Calculated properties

Formula & Space group & Theory & Volume per atom [Å3/atom] \\
\hline
Sn2ZnBaSe6 & P1, triclinic & r2SCAN+rVV10 & 28.7 \\